Calculated properties

When the ScP (11-20) surface in P6_3/mmc (3.7 Å film) is calculated with PBEsol, the mean nearest-neighbour distance is 2.506 Å, the z_max − z_min of the slab's atomic positions is 2.197 Å and the smallest interatomic separation is 2.505 Å.
When the orthorhombic MgGeN2 (100) surface in Pna2_1 (8.3 Å film) is calculated with PW91, the EA is 3.26 eV.